Computed values

V3W (space group #225), neutral tungsten vacancy, 32-atom supercell, W-rich conditions / hybrid DFT (HSE06) (remark: doubtful: it includes the strain energy of another functional's geometry) / defect formation energy: 3.26 eV
Mo2RhPt (space group #25), neutral molybdenum vacancy (site 2 of 2), 32 atoms per supercell, pure elements as reference / PET-OMAD-S (machine-learned potential) / defect formation energy: 2.42 eV
BaAgF5 (space group #2), neutral fluorine vacancy (site 3 of 5), 28 atoms per supercell, pure elements as reference / r²SCAN+D3(BJ) (remark: doubtful: a label or description may not fit the structure that was computed) / defect formation energy: 1.87 eV
ordered Ga0.75Al0.25P0.75As0.25 (space group #6), neutral phosphorus vacancy (next to 4 Ga), 32 atoms per supercell, pure elements as reference / WC (remark: doubtful: it includes the strain energy of another functional's geometry) / defect formation energy: 3.05 eV
BaMg8Al4 (space group #139), neutral magnesium vacancy (10-fold site), 52 atoms per supercell, pure elements as reference / DFT (PBEsol) (remark: doubtful) / defect formation energy: 0.95 eV
MgSn2O3 (space group Pmmn), neutral Sn vacancy, 24-atom cell, from the pure elements / rVV10 (remark: doubtful) / defect formation energy: 2.38 eV
FrMnO6At (space group P312), neutral Fr interstitial, 27-atom cell, from the pure elements / hybrid DFT (HSE06) (remark: not the ground state; doubtful: it includes the strain energy of another functional's geometry) / defect formation energy: -1.71 eV
Ba8Pt2Pd3 (space group C2/m), neutral Pd vacancy (site 1 of 2), 26-atom cell, from the pure elements / PET-OMAD-S (machine-learned potential) / defect formation energy: 0.45 eV
Co4Cu7Al (space group Cm), neutral Co vacancy (next to 1 Al, 4 Co and 7 Cu), 36-atom cell, from the pure elements / optPBE-vdW (remark: doubtful: it includes the strain energy of another functional's geometry) / defect formation energy: 0.76 eV
Sn2BiSb3Te8 (space group Cm), neutral Te interstitial, 42-atom cell, from the pure elements / SevenNet-0 (machine-learned potential) (remark: doubtful: it includes the strain energy of another functional's geometry) / defect formation energy: 1.11 eV
Ba5SbP2 (space group #69), neutral barium vacancy (4-fold site), 32 atoms per supercell, pure elements as reference / DFT (r2SCAN) / defect formation energy: 0.65 eV
Pt2Cu3Al4 (space group #10), neutral copper vacancy (next to 5 Al, 2 Cu and 3 Pt), 36 atoms per supercell, pure elements as reference / hybrid DFT (HSE06) (remark: doubtful: it includes the strain energy of another functional's geometry) / defect formation energy: 0.45 eV
Ga6As5Sb (space group #6), neutral interstitial copper, 48 atoms per supercell, pure elements as reference / DFT (r2SCAN) (remark: doubtful) / defect formation energy: 1.92 eV
ordered In0.375Al0.625P0.125As0.875 (space group #160), neutral antisite aluminum on the indium sublattice (site 1 of 3), 48 atoms per supercell, pure elements as reference / OFR2 (remark: doubtful: it includes the strain energy of another functional's geometry) / defect formation energy: -0.60 eV
Ti4WIn3 (space group P4/mmm), neutral In vacancy (13-fold site), 32-atom cell, from the pure elements / PET-OMat-S (machine-learned potential) / defect formation energy: 1.87 eV
ordered PbS0.25Se0.5Te0.25 (space group #160), neutral lead vacancy (next to 6 Se), 32 atoms per supercell, pure elements as reference / hybrid DFT (HSE06) (remark: doubtful: it includes the strain energy of another functional's geometry) / defect formation energy: 2.65 eV
Ti2TaB6 (space group P-31m), neutral Ti vacancy, 54-atom cell, from the pure elements / DFT (PBEsol) / defect formation energy: 3.99 eV
Cd2Zn5S6Se (space group R3m), neutral Se-on-Zn antisite (site 1 of 5), 42-atom cell, from the pure elements / DFT (PBEsol) / defect formation energy: 3.30 eV
FePd7 (space group Fm-3m), neutral Pd vacancy (next to 2 Fe and 10 Pd), 32-atom cell, Fe-rich / DFT (PBEsol) / defect formation energy: 1.56 eV
ScTeS (space group #63), neutral interstitial oxygen, 36 atoms per supercell, pure elements as reference / MACE-MPA-0 (machine-learned potential) / defect formation energy: -2.39 eV
Y2SSe2 (space group Cmcm), neutral Y vacancy (6-fold site), 30-atom cell, from the pure elements / DFT (r2SCAN) (remark: doubtful: the cell, or its vacuum, may be too small for this result) / defect formation energy: 7.58 eV
Hf3Zr3NiSb2 (space group #157), neutral antimony vacancy, 27 atoms per supercell, pure elements as reference / r²SCAN+SOC (remark: doubtful: it includes the strain energy of another functional's geometry) / defect formation energy: 4.59 eV
Mg2Cd3ZnSe6 (space group Cm), neutral Mg vacancy (site 2 of 2), 36-atom cell, from the pure elements / DFT (r2SCAN) / defect formation energy: 5.37 eV
Ti3MoSi4 (space group #6), neutral titanium vacancy (site 1 of 3), 32 atoms per supercell, pure elements as reference / OFR2 (remark: doubtful: it includes the strain energy of another functional's geometry) / defect formation energy: 2.50 eV